| formula | space group | case | method | remark | result |
|---|---|---|---|---|---|
| Ca2ZnGe3 | Fddd | (011) facet | r2SCAN | - | surface energy 0.59 J/m^2 |
| Tl2MnGeTe4 | I-42m | - | r²SCAN+rVV10 | - | density ρ 6.98 g cm⁻³; signed distance to the hull of all other phases (positive above) -10 meV per atom; atomization energy per atom 3.10 eV/atom |
| hexagonal antiperovskite Ba3SbN | - | (10-10) facet | r2SCAN | - | surface energy 0.45 J/m^2 |
| Al4B6O15 | R3 | - | r2SCAN | - | heat of formation -2.88 eV/atom |
| Ca2Fe7O11 | C2/m | - | r²SCAN+U | - | density ρ 5.03 g cm⁻³; signed distance to the hull of all other phases (positive above) 13 meV per atom |
| Mg2Si5N8 | Cc | (001) facet | r²SCAN+rVV10 | may be polar | surface energy 2.67 J/m^2 |
| CaB2C6 | Fmm2 | (010) facet | r²SCAN+rVV10 | - | work function Φ 2.55 eV |
| ZrNiGe | Pnma | - | r2SCAN | - | modulus of rigidity (G) 90 GPa; tensile modulus 228 GPa |
| Fe5Ga2Si | R-3m | treated as non-magnetic | r2SCAN | - | heat of formation 0.28 eV/atom |
| Cs2SiS3 | C2/m | - | r2SCAN | - | heat of formation -1.34 eV/atom |
| rock-salt lutetium monoselenide | Fm-3m | - | r2SCAN | - | density ρ 9.49 g cm⁻³; signed distance to the hull of all other phases (positive above) 61 meV per atom; Fermi-level density of states 0.46 per eV per atom |
| η-carbide Mo3Co3C | - | - | PBEsol+DMFT at 600 K with a fixed double counting, paramagnetic | - | paramagnetic DMFT band gap 0.0 eV; mass renormalisation factor within DMFT 1.47; γ_DMFT per f.u. 41.3 mJ/(mol K²); largest instantaneous local magnetic moment along one axis from DMFT 1.77 μ_B; maximum persistent local moment μ_loc (one Cartesian component, paramagnetic DMFT) 0.47 μ_B |